Within HSE, Cl substituting for O in Cu3BiO4 [Pm-3n] (1 in 16) (remark: doubtful: it includes the strain energy of another functional's geometry) is found to have a substitution energy of 0.98 eV.
Within DFT-LDA, Tl incorporated on the Al sublattice in BaAl [R-3m] (substituted fraction x = 1/14) (remark: doubtful: it includes the strain energy of another functional's geometry) is found to have a substitution energy of -0.24 eV.
Within HSE06+D3(BJ), Ge incorporated on the In sublattice in InGa5S6 [P3m1] (substituted fraction x = 1/4) (remark: doubtful: it includes the strain energy of another functional's geometry) is found to have a substitution energy of 1.74 eV.
Within GGA-PBEsol, Ra incorporated on the Rb sublattice in Rb2Cu2ZrS4 [P-1] (substituted fraction x = 1/6) is found to have a substitution energy of -0.84 eV.
Sn incorporated on the Ga sublattice in Ca5GaGe2 [I4/mcm] (substituted fraction x = 1/4) was studied in PET-MAD-S 1.6 (machine-learned potential), where its substitution energy equals -1.37 eV.
Within r²SCAN, Cu substituting for Pd in delafossite PdCoO2 [R-3m] (1 in 7) is found to have a substitution energy of 0.05 eV.
Pt incorporated on the Cu sublattice (site 3 of 5) in LaCu10In [Pmmm] (substituted fraction x = 1/20) was studied in vdW-DF-C09 (remark: doubtful: it includes the strain energy of another functional's geometry), where its substitution energy equals -0.80 eV.
Al incorporated on the C sublattice in CdCN2 [R-3m] (substituted fraction x = 1/16) was studied in PET-OMat-S (machine-learned potential), where its substitution energy equals 2.23 eV.
Si substituting for In in CaYAgIn [F-43m] (1 in 8) was studied in r²SCAN, where its substitution energy equals -0.21 eV.
Within AM05, Bi substituting for V in VPd3 [Pm-3m] (1 in 8) (remark: not the ground state; doubtful: it includes the strain energy of another functional's geometry) is found to have a substitution energy of 0.30 eV.
Cd incorporated on the Sb sublattice in paraelectric SbSI [Pnma] (substituted fraction x = 1/8) was studied in r²SCAN+D4, where its substitution energy equals 0.55 eV.
Within SOGGA, vanadium incorporated on the Si sublattice in monoclinic Cu2SiS3 [Cc] (substituted fraction x = 1/6) (remark: doubtful: it includes the strain energy of another functional's geometry) is found to have a substitution energy of -0.10 eV.
Within GGA-PBEsol, Cd incorporated on the Pd sublattice in TiPd2 [I4/mmm] (substituted fraction x = 1/18) is found to have a substitution energy of 0.30 eV.
Zr substituting for Nb (site 3 of 5) in Nb14VSn [P4/mmm] (1 in 28) was studied in PET-OMAD-S (machine-learned potential), where its substitution energy equals 0.15 eV.
Within MACE-MPA-0 (machine-learned potential), Au incorporated on the Pd sublattice in LaPdGa2Al4 [P4/mmm] (substituted fraction x = 1/4) is found to have a substitution energy of 0.82 eV.
Ge incorporated on the Sn sublattice in kesterite Cu2ZnSnSe4 [I-4] (substituted fraction x = 1/4) was studied in OFR2 (remark: doubtful: it includes the strain energy of another functional's geometry), where its substitution energy equals 0.32 eV.
Re incorporated on the Nb sublattice in beta-W-type Nb3In (substituted fraction x = 1/24) was studied in GGA-PBEsol, where its substitution energy equals 0.18 eV.
Within r²SCAN, Te incorporated on the As sublattice (site 1 of 5) in In5GaAs5Sb [Cm] (substituted fraction x = 1/15) (remark: doubtful) is found to have a substitution energy of 0.42 eV.
Si incorporated on the As sublattice (site 2 of 2) in Ga7PAs2Sb4 [Cm] (substituted fraction x = 1/6) was studied in SOGGA (remark: doubtful: it includes the strain energy of another functional's geometry), where its substitution energy equals 0.89 eV.
Mg incorporated on the Pd sublattice in B2 PdAl [Pm-3m] (substituted fraction x = 1/16) was studied in HSE, where its substitution energy equals 2.09 eV.
Hg incorporated on the In sublattice (next to 1 As and 5 Sb) in In7As3Sb4 [C2/m] (substituted fraction x = 1/21) was studied in PET-OMAD-S (machine-learned potential), where its substitution energy equals 0.27 eV.
Within GGA-PBEsol, N substituting for P (site 1 of 8) in Ga3Al3B2P8 [R3m] (1 in 24) is found to have a substitution energy of 0.19 eV.
Sn incorporated on the Ti sublattice in C54-TiSi2 (substituted fraction x = 1/12) was studied in GGA-PBEsol, where its substitution energy equals 4.71 eV.
W incorporated on the Nb sublattice in NbB2 [P-3m1] (substituted fraction x = 1/18) was studied in PET-MAD-S 1.6 (machine-learned potential), where its substitution energy equals 2.02 eV.
Within mBEEF, Na incorporated on the In sublattice in cubic InN (substituted fraction x = 1/16) is found to have a substitution energy of 3.20 eV.
Pd at a substitutional site in α-Fe (substituted fraction x = 1/32) was studied in MACE-MPA-0 (machine-learned potential), where its substitution energy equals 0.48 eV.
Within HSE, Cr incorporated on the Mo sublattice (next to 6 Se) in a sheet of NbMo2Se4Te2 (substituted fraction x = 1/6) (remark: doubtful: it includes the strain energy of another functional's geometry) is found to have a substitution energy of 1.81 eV.
Within PET-MAD-S 1.6 (machine-learned potential), Sn incorporated on the In sublattice (site 3 of 5) in In5Ga2P7 [P1] (substituted fraction x = 1/10) is found to have a substitution energy of 0.75 eV.
Sb incorporated on the As sublattice in InB2P2As [P3m1] (substituted fraction x = 1/4) was studied in r²SCAN+SOC, where its substitution energy equals 0.77 eV.
Within GGA-PBEsol, Pd substituting for Al in chalcopyrite AgAlS2 [I-42d] (1 in 8) (remark: doubtful) is found to have a substitution energy of 3.80 eV.
Within HSE, Li incorporated on the Sb sublattice in Sb2Se2Te [R-3m] (substituted fraction x = 1/26) (remark: doubtful: it includes the strain energy of another functional's geometry) is found to have a substitution energy of -0.92 eV.
Within rVV10, Si incorporated on the Sb sublattice in SnSbTe3 [P21/m] (substituted fraction x = 1/8) is found to have a substitution energy of 0.74 eV.